{"compound": "antiparallel bilayer of MoS2 in AbA BaB stacking", "system": "site order: bottom to top, uppercase = anion", "method": "rev-vdW-DF2 with spin-orbit coupling", "remark": "not checked against measurements", "VBM at Γ relative to the vacuum level above [eV]": -5.733, "layer-resolved VBM weight (layer 1, numbered bottom to top) [%]": 50, "layer-resolved VBM weight (layer 2, numbered bottom to top) [%]": 50, "conduction band edge at a fraction 0.53 of the path from Γ to K with respect to the vacuum level above the slab [eV]": -4.474, "CBM weight on layer 1 from the bottom [%]": 50, "CBM weight on layer 2 from the bottom [%]": 50}